r²SCAN on rescaled RPBE geometries gives interstitial hydrogen in Co (cobalt metal) (space group Fm$\bar{3}$m) (FM, at 1 bar H$_2$, compound formation neglected) (remark: this functional tends to overestimate metals' moments) a log10 of the hydrogen solubility (atoms per host atom) at 100 °C of -8.3, a log10 of the hydrogen solubility (atoms per host atom) at 400 °C of -6.1 and a log10 of the hydrogen solubility (atoms per host atom) at 800 °C of -5.0. PBEsol on rescaled r²SCAN geometries gives H bound to a monovacancy in Zr (zirconium) (space group P6$_3$/mmc) (vacancies in thermal equilibrium, H$_2$ partial pressure of 1 bar, neglecting compound formation) (remark: not checked against measurements) a log10 of the hydrogen solubility (atoms per host atom) at 100 °C of -21.7, a log10 of the hydrogen solubility (atoms per host atom) at 400 °C of -13.2 and a log10 of the hydrogen solubility (atoms per host atom) at 800 °C of -9.3.